DFT results

Zr2CrIr2CuAl2 in #115, Pt replacing Ir (Pt(Ir)) (site 2 of 2), 1 in 8 by r²SCAN => substitutional energy -0.06 eV
ScPd5Te in #123, Cl replacing Te (Cl(Te)), 1 in 4 by PET-OMat-S (machine-learned potential) => substitutional energy 1.20 eV
Heusler Co2FeSi, Nb replacing Fe (Nb(Fe)), 1 in 8 by SevenNet-l3i5 (machine-learned potential) => substitutional energy 0.02 eV
magnesium chromite (MgCr2O4) in #141, Ni replacing Cr (Ni(Cr)), 1 in 8 by optB88-vdW (remark: doubtful: it includes the strain energy of another functional's geometry) => substitutional energy 3.20 eV
Hf6PtSn in #200, Fe replacing Pt (Fe(Pt)), 1 in 4 by r²SCAN (remark: doubtful) => substitutional energy 3.15 eV
Sr5Au2Ga in Fmmm, Hg substituting for Ga, 1 in 4 by HSE06 => substitutional energy -0.45 eV
Mg6ZnAl in #12, Sn replacing Zn (Sn(Zn)), 1 in 4 by PET-MAD-S 1.6 (machine-learned potential) => substitutional energy -0.02 eV
B2 ruthenium monosilicide, Pb replacing Si (Pb(Si)), 1 in 16 by LDA (remark: doubtful: it includes the strain energy of another functional's geometry) => substitutional energy 3.84 eV
Pt9Zn2Sn in #123, Cu replacing Pt (Cu(Pt)) (site 1 of 4), 1 in 18 by TM (remark: doubtful: it includes the strain energy of another functional's geometry) => substitutional energy 0.09 eV
MgPd2Sb in #225, Bi replacing Sb (Bi(Sb)), 1 in 8 by optB88-vdW (remark: doubtful: it includes the strain energy of another functional's geometry) => substitutional energy 0.45 eV
Cu3NbS2Te2 in Cmm2, O substituting for S, 1 in 8 by r²SCAN => substitutional energy -0.73 eV
ScInSe2 in #160, As replacing Se (As(Se)) (site 1 of 2), 1 in 26 by HSE06 => substitutional energy 1.79 eV
rock-salt YN in Fm-3m, As substituting for N, 1 in 27 by r²SCAN+D3(BJ) => substitutional energy 3.21 eV
infinite-layer SrCuO2 in #123, Cd replacing Sr (Cd(Sr)), 1 in 8 by PBEsol => substitutional energy 4.34 eV
chalcopyrite CdSnAs2 in I-42d, Mo substituting for Cd, 1 in 8 by LDA (remark: doubtful: it includes the strain energy of another functional's geometry) => substitutional energy 2.19 eV
Hg5ZnTe6 in P3m1, Ag substituting for Hg (site 3 of 5), 1 in 15 by PET-OMAD-S (machine-learned potential) => substitutional energy 0.50 eV